crystal	symmetry	system	theory	remark	surface formation energy [J/m^2]
(0001)-oriented hcp ruthenium surface	-	film 12.7 angstroms in thickness	PET-MAD-S 1.6 (machine-learned potential)	-	2.75
(11-20)-oriented ordered PbS0.5Te0.5 surface	R-3m	film 4.4 angstroms in thickness	DFT (LDA)	doubtful: it includes the strain energy of another functional's geometry	0.38
(010)-oriented In2AuSb3 surface	Imm2	film 14.0 angstroms in thickness	DFT (PBE)	doubtful: it includes the strain energy of another functional's geometry	0.33
(100)-oriented cristobalite-type boron arsenate surface	I-4	film 9.0 angstroms in thickness	PBE+D3	-	1.46